DFT results

According to r2SCAN+D3(BJ), BiSbTe5 (Cm) (-3% strain along [010], no Poisson relaxation) has a mean distance to the nearest neighbour of 2.917 Å, a shortest distance from Sb to its first shell of neighbours of 2.851 Å and a longest distance from Sb to its first shell of neighbours of 3.438 Å.

According to DFT-PBEsol, Ta3Be2 (P4/mbm) (in the unit cell of Ta3B2) has a mean distance to the nearest neighbour of 2.261 Å and a mean distance from the Be site to its first shell of neighbours of 1.975 Å.

According to DFT-r2SCAN, HfNb5 (C2/m) (in the unit cell of TiNb5) has a mean distance to the nearest neighbour of 2.795 Å and a mean distance from the Hf site to its 14 nearest neighbours of 3.038 Å.

At the DFT-r2SCAN level, CaZn2GaAl (Imm2) (in the unit cell of LaZn2GaAl) shows a mean distance to the nearest neighbour of 2.662 Å and a mean distance from the Ca site to its 16 nearest neighbours of 3.347 Å.

At the r2SCAN+D3(BJ) level, ordered In0.5Ga0.5SeI (Cm) ((010) biaxial strain, ε_∥ = +1.5%, ε_⊥ = 0) shows a mean distance to the nearest neighbour of 2.547 Å, a shortest distance from In to its first shell of neighbours of 2.623 Å and a longest distance from In to its first shell of neighbours of 2.690 Å.

According to DFT-r2SCAN, epsilon-Au3In (-3% strain along [001], no Poisson relaxation) has a mean distance to the nearest neighbour of 2.895 Å, a shortest distance from Au to its first shell of neighbours of 2.893 Å and a longest distance from Au to its first shell of neighbours of 3.022 Å.

According to DFT-r2SCAN, LaRh2B2O (I4/mmm) (+1.5% shear strain between [110] and [001]) has a mean distance to the nearest neighbour of 1.950 Å, a shortest distance from O to its first shell of neighbours of 1.538 Å and a longest distance from O to its first shell of neighbours of 1.538 Å.

At the DFT-PBEsol level, CeIrSi3 (I4mm) (in the unit cell of LuIrSi3) shows a mean distance to the nearest neighbour of 2.465 Å and a mean distance from the Ce site to its 17 nearest neighbours of 3.177 Å.

At the DFT-r2SCAN level, Sc2SbSe (R3m) (in the unit cell of Sc2SbTe) shows a mean distance to the nearest neighbour of 2.936 Å and a mean distance from the Se site to its 6 nearest neighbours of 2.970 Å.

According to DFT-r2SCAN, ScTiAl4 (F-43m) (in the unit cell of ScHfAl4) has a mean distance to the nearest neighbour of 2.795 Å and a mean distance from the Ti site to its 16 nearest neighbours of 3.137 Å.

At the DFT-HSE06 level, PbMg3SeTe3 (P3m1) (in the unit cell of HgMg3SeTe3) shows a mean distance to the nearest neighbour of 2.695 Å and a mean distance from the Pb site to its 4 nearest neighbours of 3.076 Å.

According to DFT-r2SCAN, LaAu2ZnSi (I-4m2) (in the unit cell of LaAu2ZnAl) has a mean distance to the nearest neighbour of 2.731 Å and a mean distance from the Si site to its 4 nearest neighbours of 2.575 Å.